GeSi2N4 (P21/m), (010) surface, 5.9 Å film; LDA (remark: doubtful: it includes the strain energy of another functional's geometry); surface energy per unit area: 2.78 J/m²
GeSi2C2Sn (Cm, monoclinic); SevenNet-0 (machine-learned potential) (remark: doubtful: it relaxed to a cell whose proportions differ from the given one's by over 8%); incompressibility: 120 GPa
ordered Sc0.8Al0.2N(100) surface (C2/m, monoclinic), 4.5 Å film; optB88-vdW (remark: doubtful: it includes the strain energy of another functional's geometry); surface energy per unit area: 3.92 J/m²
In2PBr (Pmn21, orthorhombic); PBE+D3(BJ); unit cell dimension a: 3.843 angstrom; b-axis lattice constant: 11.09 angstrom; c-axis lattice parameter: 5.472 angstrom; ρ: 4.848 g cm⁻³; avg. NN distance r_NN: 2.661 angstrom; average layer-to-layer distance: 11.09 angstrom
ordered In0.5Ga1.5O3 (Cm, monoclinic), substitutional N on the O site (site 1 of 6), 16.7% N; GGA-PBEsol (remark: doubtful); unit cell dimension a: 11.33 angstrom; b-axis lattice constant: 3.122 angstrom; per-atom volume change ΔV/V_0: -5.558 %
ordered AlP0.25As0.75 (Amm2, orthorhombic), substitutional Sn on the Al site (next to 2 As and 2 P), 1 in 32; LDA (remark: doubtful: it includes the strain energy of another functional's geometry); substitutional energy: 1.65 eV
MnB2 (P6/mmm, hexagonal); GGA-PBE; DOS near E_F (about ±0.4 eV): 0.253 states/eV per atom; maximum site-projected spin moment: 2.234 Bohr magnetons [experiment: ordered moment 2.6 μB (for Mn, 77 K)]
OsRuB4(110) surface (Pmm2, orthorhombic), 12.2 Å film; r²SCAN; surface energy per unit area: 2.16 J/m²